{"compound": "InGaZnO₄ in the amorphous phase", "system": "Ga atom (bonded to 4 O; 3.97 Å from the defect) at interstitial H (charge +1; as a hydroxyl; nearest metals Zn at 2.5 Å, Ga at 2.5 Å, In at 2.6 Å, Zn at 2.6 Å and In at 2.9 Å)", "method": "HSE06 on r2SCAN geometries", "remark": "such values missed their lab check; a learned potential made the glass; includes a lasting rearrangement of the glass", "⁷¹Ga C_Q [MHz]": -19.4}
{"compound": "Ga₂O₃ in the amorphous phase", "system": "Ga atom (bonded to 5 O at 1.83 to 2.06 Å), defect-free, quenched sample 3", "method": "r2SCAN", "remark": "such values missed their lab check; a learned potential made the glass", "⁷¹Ga C_Q [MHz]": -11.4, "quadrupolar asymmetry parameter η_Q": 0.34}